First-principles data

When a substitutional selenium dopant (SeSi) in silicon (Si) (neutral charge state) is calculated with DFT-PBEsol (remark: rough, as its electronic state depends on the k-points; the force constants are rough; sensitive to a small gap between the defect's levels), the radial force constant k<sub>r</sub> between Se and each of its 4 nearest Si neighbours is 2.3 eV/Å².